Calculated properties

We ran LDA on Nb3Pt2 in I4/mmm, #139 and found that its average DOS within approximately ±0.2 eV of the Fermi level is 0.724 states/eV per atom.
We ran evGW0@PBEsol on alpha-bismuth(III) oxide in P21/c, #14 (under biaxial strain of -0.8% in the (001) plane) and found that its calculated bandgap is 3.21 eV. Experiment gives unstrained Bi2O3 (α, monoclinic, P21/c) a band gap of 2.85 eV.
When Y2Ge2O7 in C2/m (+2% biaxial strain in the (001) plane) is calculated with PBEsol, the energy relative to the unstrained structure is 5.655 meV per atom and the average in-plane stress (tensile positive) is 3.340 GPa.
We ran r2SCAN on potassium pentafluoroaluminate (K2AlF5) in P4/mmm, #123 and found that its calculated lowest direct band-gap energy E_dir is 7.514 eV.
When Ti2RhPtGa2 in P-6m2, #187 (under biaxial strain of +1.6% in the (0001) plane) is calculated with v2-sregTM, the average DOS within approximately ±0.2 eV of the Fermi level is 0.545 states/eV per atom.
When RaSnCl3F3 in P1, #1 is calculated with PBEsol, the mean electronic dielectric constant ε_∞ is 2.761 and the n_∞ (orientational average) is 1.662.
We ran HSE06 on TaW2CN2 in C2, #5 (P = 5 GPa) and found that its calculated bandgap is 0.00 eV.
When CaHfIr in P4/nmm, #129 is calculated with PET-OMat-S (machine-learned potential), the lowest optical phonon frequency at Γ (imaginary shown as negative) is 81.46 cm-1.